{"compound": "potassium copper oxide KCuO", "space_group": "No. 63", "method": "DFT-r2SCAN", "holes' distance to the next band at their edge [eV]": 0.46, "mean mass of the heavier carrier [mₑ]": 1.18}
{"compound": "AlGe2HTe", "space_group": "No. 156", "method": "r²SCAN+rVV10", "holes' distance to the next band at their edge [eV]": 0.00, "electrons' least distance to the next band, among the states near their edge [eV]": 1.33, "holes' least distance to the next band, among the states near their edge [eV]": 0.00, "mean hole mass within the layers [mₑ]": 0.31}
{"compound": "RbLaPdO3", "space_group": "C2/m", "method": "DFT-r2SCAN", "holes' distance to the next band at their edge [eV]": 0.17, "electrons' least distance to the next band, among the states near their edge [eV]": 0.11, "holes' least distance to the next band, among the states near their edge [eV]": 0.10}
{"compound": "Zn2P2Se6", "space_group": "R-3", "method": "DFT-r2SCAN", "holes' distance to the next band at their edge [eV]": 0.63, "electrons' least distance to the next band, among the states near their edge [eV]": 0.69, "holes' least distance to the next band, among the states near their edge [eV]": 0.34, "mean hole mass within the layers in r2SCAN [mₑ]": 0.50}
{"compound": "Zn2AsPSe6", "space_group": "No. 146", "method": "r²SCAN+rVV10", "holes' distance to the next band at their edge [eV]": 0.62, "electrons' least distance to the next band, among the states near their edge [eV]": 0.62, "holes' least distance to the next band, among the states near their edge [eV]": 0.30, "mean hole mass within the layers [mₑ]": 0.50}
{"compound": "RbCd2SbBr2", "space_group": "P-4m2", "method": "r²SCAN+rVV10", "holes' distance to the next band at their edge [eV]": 1.23, "electrons' least distance to the next band, among the states near their edge [eV]": 2.07, "holes' least distance to the next band, among the states near their edge [eV]": 1.06, "distance from the electrons' edge to the other spin's [eV]": 0.00, "distance from the holes' edge to the other spin's [eV]": 0.00}
{"compound": "potassium chromium tin sulfide KCrSnS4", "space_group": "No. 6", "method": "r²SCAN+rVV10", "holes' distance to the next band at their edge [eV]": 0.18, "electrons' least distance to the next band, among the states near their edge [eV]": 0.95, "holes' least distance to the next band, among the states near their edge [eV]": 0.06}
{"compound": "Sr2GaN2I", "space_group": "No. 166", "method": "r²SCAN+rVV10", "holes' distance to the next band at their edge [eV]": 0.52, "electrons' least distance to the next band, among the states near their edge [eV]": 2.50, "holes' least distance to the next band, among the states near their edge [eV]": 0.35, "distance from the electrons' edge to the other spin's [eV]": 0.00, "distance from the holes' edge to the other spin's [eV]": 0.00}
{"compound": "α-ZrNI", "method": "DFT-r2SCAN", "holes' distance to the next band at their edge [eV]": 0.24, "electrons' least distance to the next band, among the states near their edge [eV]": 1.68, "holes' least distance to the next band, among the states near their edge [eV]": 0.16, "limited density-of-states mass of the electrons in r2SCAN [mₑ]": 0.43}
{"compound": "TeO3", "space_group": "No. 227", "method": "DFT-r2SCAN", "holes' distance to the next band at their edge [eV]": 0.16, "least vertical distance from the electrons' band to the next, near its edge [eV]": 4.85, "holes' least distance to the next band, among the states near their edge [eV]": 0.00, "distance from the electrons' edge to the other spin's [eV]": 0.00, "distance from the holes' edge to the other spin's [eV]": 0.00}
{"compound": "Cd2P2Se6", "space_group": "No. 148", "method": "r²SCAN+rVV10", "holes' distance to the next band at their edge [eV]": 0.59, "electrons' least distance to the next band, among the states near their edge [eV]": 0.80, "holes' least distance to the next band, among the states near their edge [eV]": 0.25, "mean hole mass within the layers [mₑ]": 0.62}
{"compound": "USb2O6", "space_group": "No. 12", "method": "r²SCAN+rVV10", "holes' distance to the next band at their edge [eV]": 1.49, "electrons' least distance to the next band, among the states near their edge [eV]": 0.00, "holes' least distance to the next band, among the states near their edge [eV]": 1.18}
{"compound": "ordered TlI0.5Br0.5", "space_group": "No. 51", "method": "r²SCAN+rVV10", "holes' distance to the next band at their edge [eV]": 0.08, "electrons' least distance to the next band, among the states near their edge [eV]": 0.34, "holes' least distance to the next band, among the states near their edge [eV]": 0.00, "mean hole mass within the layers [mₑ]": 0.35}
{"compound": "CaPbSb2Br4", "space_group": "No. 11", "method": "r²SCAN+rVV10", "holes' distance to the next band at their edge [eV]": 0.38, "electrons' least distance to the next band, among the states near their edge [eV]": 0.19, "holes' least distance to the next band, among the states near their edge [eV]": 0.37, "mean electron mass within the layers [mₑ]": 0.18}
{"compound": "KNbO2", "space_group": "P63/mmc", "method": "DFT-r2SCAN", "holes' distance to the next band at their edge [eV]": 0.28, "electrons' least distance to the next band, among the states near their edge [eV]": 0.00, "holes' least distance to the next band, among the states near their edge [eV]": 0.06, "distance from the electrons' edge to the other spin's [eV]": 0.00, "distance from the holes' edge to the other spin's [eV]": 0.00}
{"compound": "TlCuHfSe3", "space_group": "Cmcm", "method": "DFT-r2SCAN", "holes' distance to the next band at their edge [eV]": 0.33, "electrons' least distance to the next band, among the states near their edge [eV]": 0.00, "holes' least distance to the next band, among the states near their edge [eV]": 0.26, "distance from the electrons' edge to the other spin's [eV]": 0.00, "distance from the holes' edge to the other spin's [eV]": 0.00, "mean mass of the heavier carrier [mₑ]": 0.63}